First-principles data

We ran PW6B95-D3(BJ)//ωB97X-D3(BJ) on the gas-phase proton-transfer reaction TiCl4 + PH3 → Ti(PH2)Cl3 + HCl (remark: the same calculation in ωB97M-V missed its lab check on activation energies) and found that its activation enthalpy at 298 K relative to the separated reactants on the singlet surface is 146.2 kJ mol⁻¹.
We ran HSE06 on r²SCAN geometries on Fe on Ge's site at the 30° Shockley partial in Ge [Fd-3m] (Burgers vector 1/6⟨112⟩, line along ⟨110⟩, glide plane (111), core structure: glide set, with its core atoms paired along the line, one defect per 16.1 Å of line) (remark: the same calculation in r2SCAN missed its lab check in Si; an electronic state is unsure) and found that its binding energy to the dislocation (positive = attractive) at a Fermi level 0.11 eV above the VBM is 0.76 eV and its binding energy to the dislocation (positive = attractive) at a Fermi level 0.61 eV above the VBM is 0.65 eV.